First-principles data

Al₂Ga₂Rh₃ (R3̄m), (0001) facet, film thickness 13.5 Å | r2SCAN | mean nearest-neighbor separation 2.527 angstrom | z_max − z_min of the slab's atomic positions 11.84 angstrom | minimum interatomic distance 2.509 angstrom
α-Sr2CrO4 (I4/mmm) | LDA (remark: doubtful: it includes the strain energy of another functional's geometry) | formation enthalpy -2.93 eV per atom